{"formula": "initially bare Mo(100), after adsorbing 20.2 Cl per nm²", "case": "0.79 nm² cell", "xc": "r2SCAN+rVV10", "remark": "a rebuilt layer, which a real surface needn't reach; from a provisional projection; r2SCAN+rVV10's magnetism here may be an artefact", "mean Cl-Mo ICOHP (added Cl bonded to 2 Mo) [eV]": -2.70, "mean Cl-Mo bond order ICOBI (added Cl bonded to 2 Mo)": 0.44}